Simulation summary

[DFT (PBEsol)] ScNi4Au in F-43m: ΔEf = -0.4 eV per atom
[RS-DDH] SrO2 in C2/c: calculated VBM–CBM gap = 6.4 eV
[MACE-MPA-0 (machine-learned potential)] Mg2SrBaO8 in #5, 2/2 superlattice: V/N = 13 Å³/atom
[rVV10] SiS2, sheet, two layers, turned 180°, S over S: conduction band minimum below the vacuum level = 5.4 eV
[DFT-LDA] RuFeSrBaO6 in #216, 1/1 superlattice (remark: not the ground state): electronic density of states near the Fermi level (within about 0.4 eV) = 0.597 states/eV per atom, spin polarisation in the vicinity of the Fermi level = 38.24 %, largest local magnetic moment (spin contribution) = 3.611 μB
[r2SCAN+D3(BJ)] Ir2W in #12: ΔEf = -0.2 eV per atom
[optB88-vdW] YPt2Ge in P63/mmc (remark: doubtful: it includes the strain energy of another functional's geometry): ΔEf = -1.0 eV per atom
[hybrid DFT (HSE06)] Cr4NbHf in #216: ΔEf = 0.7 eV per atom